DFT results

r2SCAN on r2SCAN+rVV10 geometries predicts that a surface Si atom (bonded to 3 N, and to C of the adsorbate; 0.3 Å below the adsorbate-free surface's top heavy atom) beside intact adsorbed acetylacetone (enol) on bare β-Si3N4 (0001) surface (θ = 0.67 nm⁻²) (remark: the surface is metastable, as it has a lower form; at best metastable, as a reacted form is lower) has a net Bader charge of the silicon atom in the ground state of 2.97 e and an atoms-in-molecules (AIM) charge on Si with the core vacancy present and its charge counted of 2.65 e.

HSE06 hybrid DFT gives a H_i center in zinc-blende ZnTe (atoms exchanged with reservoirs of the pure elements) (remark: not checked against measurements) a defect formation energy at mid-gap of 1.66 eV, a most stable charge state with the Fermi level at midgap of -1 e, a ΔE_f(q = +1) with the Fermi energy at the VBM of 0.62 eV and a ΔE_f(q = -1) with the Fermi energy at the VBM of 2.82 eV.

PBEsol on r2SCAN+rVV10 geometries gives an isolated slab with 6 metal-atom layers built from bulk ferroelectric Pca21 ZrO2 in the (001) orientation (polar axis c, with 2 × (O added as a peroxide) on each face per 27 Å² cell, faces named by its polarization as cut) (remark: not checked against measurements; the film left that phase as it relaxed, and what it became depends on the search) a slab energy in excess of the bulk crystal and free O2 at 0 K, divided by the total area of both surfaces of 1.556 J/m2, a formation energy relative to monoclinic P21/c bulk and gas-phase O2 at 0 K of 484.5 meV per cation and a vacuum level difference between the polar faces (positive minus negative) of -0.01 eV.

B2GP-PLYP-D3(BJ)//ωB97X-D3(BJ) predicts that the gas-phase ion-pair formation e⁻ + AlMe(OMe) → Al(OMe)⁺ + CH3⁻ + e⁻ (remark: not checked against measurements) has a thermochemical onset at 0 K of 10.02 eV.

optB88-vdW//rev-vdW-DF2 gives 1,3-CHD/Ru(0001) (1.02 nm² cell, chd: 1,3-cyclohexadiene) (remark: not checked against measurements; a forced packing, past saturation) an average chemisorption or physisorption energy per adsorbate at 3.9 per nm², negative if bound of -1.16 eV and an average chemisorption or physisorption energy per adsorbate at 4.9 per nm², negative if bound of -0.30 eV.

ωB97X-D3(BJ) gives gaseous CuI2⁻ (singlet, anion of: copper diiodide) a centre-to-ligand Cu–I distance of 2.436 Å and an I–Cu–I angle of 180 degrees.

rev-vdW-DF2//r2SCAN+rVV10 gives the reaction AsH3 → AsH2* + H* (with the H going to the surface's O) on amorphous Al2O3 with 7.2 OH per nm² (1.11 nm² cell) (remark: not checked against measurements; one patch of a glass that a learned potential made; the slab has a lower form) an adsorbed-product state energy with respect to the isolated reactants (with annealing of the surface) of -0.01 eV.

r2SCAN meta-GGA gives vacancy-compensated Sc-doped Pca2₁ ZrO2, Sc on 6.25% of cation sites and vacancies on 1.56% of O sites ((001) film with ε_xx = ε_yy = -3% in the film plane, one quasirandom Zr30Sc2O63 supercell, monodomain, index 1 for the long axis, index 3 for the polarization direction relative to fluorite) (remark: not checked against measurements) a C44 of 83 GPa, a C55 of 93 GPa and a C66 of 136 GPa.

ωB97X-D3(BJ) predicts that gaseous NbCl5(AsH3) (name: (arsine)pentachloroniobium) has a shortest Nb–Cl bond length (central atom to ligand) of 2.257 Å, a longest Nb–Cl distance from the central atom to a ligand of 2.326 Å, a distance between Nb and As of 2.731 Å, a smallest angle between Nb–As and Nb–Cl bonds at the same Nb atom of 78 degrees, a largest As–Nb–Cl bond angle of 177 degrees and a narrowest Cl–Nb–Cl angle of 88 degrees.

RPBE//rev-vdW-DF2 predicts that the decomposition of surface-bound BH2I to surface-bound BHI and hydrogen adatom on Mo(321) (remark: not checked against measurements) has an energy of reaction with all species adsorbed separately of 0.05 eV.

optB88-vdW//rev-vdW-DF2 predicts that SiH2Cl2(ads) → SiHCl2(ads) + H(ads) on TiSi2(111) (C54 phase, Si termination, Br precoverage 8.8 nm⁻²) (surface cell area 1.36 nm²) (remark: not checked against measurements; the surface itself rearranges; the layer rearranges into a lower form than its reference; the layer rearranges into a higher form than its reference, and a lower one may exist; an adsorbed state may be short-lived; the layer has a lower arrangement that the search missed; the search may have missed a lower arrangement of the layer; may include a further rebuilding of the surface; the layer is metastable) has an energy of reaction with all species adsorbed separately of 0.33 eV.

ωB97X-D3(BJ) predicts that the MoCl4 + Si2H6 → MoHCl3 + SiH3SiH2Cl ligand-exchange transition state in the gas phase (triplet PES) has an imaginary frequency magnitude of 174 cm-1, a r_Mo–Si (extra reactant–reactant bond) of 2.88 Å, a bond order (Mayer) of the additional Mo···Si bonding interaction between the reactants of 0.34, an overall charge on the first reactant's atoms by Hirshfeld (stockholder) partitioning of -0.04 e and a sum of atomic spin populations over the first reactant of 1.96.

LC-ωPBE-D3(BJ)/SMD//B3LYP-D4 predicts that HF-induced splitting of Si(NH2)3-NHCH3 (SiCN model cluster) at its Si–N bond under aqueous conditions (3 additional explicit H₂O, etchant at 1 mol L⁻¹, associative reaction path) (remark: this method missed its lab check; ωB97M-V's Si-N barriers are far below those from measured etch rates) has a ΔG‡ at 25 °C (maximum rise in G from the reactants or any prior minimum) of 31.3 kJ/mol and a log₁₀(k_TST/s⁻¹) per bond (25 °C, [etchant] = 1 M) of 7.3.

ωB97M-V//ωB97X-D3(BJ) predicts that dissociative electron attachment to gas-phase P(CF3)2 producing P(CF3)⁻ and CF3 (remark: not checked against measurements) has a thermochemical onset at 0 K of 1.00 eV.

r2SCAN meta-GGA gives GeNiPt2 in #69 (relaxed using the r2SCAN functional, a the shortest axis and c the longest) a ballistic-limit conductance per cross-sectional area, current crossing the (111) plane of 0.163 ×10¹⁵ S/m².

r2SCAN ΔSCF on r2SCAN+rVV10 geometries predicts that a surface Hf atom (bonded to 5 O; 0.9 Å below the surface's top heavy atom; one of 4 alike) of bare (001) surface of monoclinic HfO2 (remark: its lab check passed, but had no case like this; the surface is metastable, as it has a lower form; its calibration, in a metal, may not carry over; less sure for a transition metal in a compound) has a Hf 4f7/2 ionization potential (IP, relative to vacuum, aligned to one experimental line) of 22.14 eV.